Task: estimate the HSE result for ZrNb<sub>3</sub>N<sub>4</sub> (zirconium niobium nitride) (Pm-3m, cubic) (remark: doubtful: the cell and its end members may not have kept one structure).
Answer: ΔE<sub>mix</sub> vs. Fm-3m ZrN and Fm-3m NbN 18.13 meV/atom

Task: estimate the WC result for ZrNbN<sub>2</sub> (zirconium niobium nitride) (P4/mmm, tetragonal) (remark: doubtful: it includes the strain energy of another functional's geometry).
Answer: ΔE<sub>mix</sub> vs. Fm-3m ZrN and Fm-3m NbN 18.43 meV/atom